Computed values

Calculations on a substitutional scandium impurity at the hafnium site in m-hafnium dioxide (net spin 2 μB at charge +1 and 1 μB at charge 0) with HISS (remark: the same atoms are lower as another defect; the host also self-traps holes; such values missed their lab check) yield a vertical photoionization energy (hole release from charge +1) of 2.25 eV.